TASK on r2SCAN+rVV10 geometries gives a shorted capacitor of polar (Pca21) HfO2 (111) between Ru(0001) electrodes (6 cation planes thick, hcp Ru strained to fit the film, abrupt single-domain model, polarization counted from cubic fluorite, with 1/2 N added for each outermost cation at its top interface, polarized away from the top interface) (remark: not checked against measurements) an out-of-plane electric field in the film (negative if it opposes the polarization) of -1.4 MV/cm.

TASK on r2SCAN+rVV10 geometries gives a shorted capacitor of wurtzite Al0.67Sc0.33N (0001) on Mo(110) and under Ru(0001) (8 cation planes thick, ordered alloy with zigzag chains of the rarer cation, bcc Mo and hcp Ru strained to fit the film, abrupt single-domain model, polarized toward the top interface) (remark: not checked against measurements) an out-of-plane electric field in the film (negative if it opposes the polarization) of 3.4 MV/cm.

PBEsol in Quantum ESPRESSO on r2SCAN+rVV10 geometries predicts that (001)-oriented o-Hf<sub>0.5</sub>Zr<sub>0.5</sub>O<sub>2</sub> (Pca2_1) between two shorted LaNiO<sub>3</sub>(001) electrodes terminated by LaO planes (8 cation planes thick, ordered alloy, cubic perovskite LaNiO3 strained to fit the film, abrupt single-domain model, polarization counted from cubic fluorite) (remark: not checked against measurements; the electrode is strained by up to 6.2%; an electrode reconstructed) has an out-of-plane electric field in the film (negative if it opposes the polarization) of -2.0 MV/cm.

RPBE on r2SCAN+rVV10 geometries predicts that a ferroelectric Pca2_1 Hf<sub>0.5</sub>Zr<sub>0.5</sub>O<sub>2</sub>(001) film sandwiched between Ti-terminated TiN(111) electrodes under short-circuit conditions (8 cation planes thick, ordered alloy, rock-salt TiN strained to fit the film, abrupt single-domain model, polarization counted from cubic fluorite, with Sc in place of all the outermost cations and 1/2 O removed for each outermost cation at its top interface, polarized away from the top interface) (remark: not checked against measurements; the film became distorted at an interface) has an out-of-plane electric field in the film (negative if it opposes the polarization) of -8.7 MV/cm.